Computed values

DFT-r2SCAN run on In-Zn-O in the amorphous phase (In:Zn at. ratio 2:1), 24 Zn atoms, defect-free quenched configuration #5 (remark: not checked against measurements; a learned potential made the glass) finished: standard deviation over atoms of the initial-state Zn 1s shift = 0.25 eV, lowest initial-state Zn 1s binding-energy shift (relative to their mean) = -0.63 eV, highest initial-state Zn 1s binding-energy shift (relative to their mean) = 0.35 eV
DFT-r2SCAN run on amorphous multicomponent oxide with In, Ga and Zn cations in a mole ratio of 2:1:2, 28 Zn atoms, defect-free quenched configuration #5 (remark: not checked against measurements; a learned potential made the glass) finished: standard deviation over atoms of the initial-state Zn 1s shift = 0.28 eV, lowest initial-state Zn 1s binding-energy shift (relative to their mean) = -0.55 eV, highest initial-state Zn 1s binding-energy shift (relative to their mean) = 0.62 eV
DFT-r2SCAN run on amorphous multicomponent oxide with In, Ga and Zn cations in a mole ratio of 3:1:1, 14 Zn atoms, defect-free quenched configuration #7 (remark: not checked against measurements; a learned potential made the glass) finished: standard deviation over atoms of the initial-state Zn 1s shift = 0.33 eV, lowest initial-state Zn 1s binding-energy shift (relative to their mean) = -0.48 eV, highest initial-state Zn 1s binding-energy shift (relative to their mean) = 0.53 eV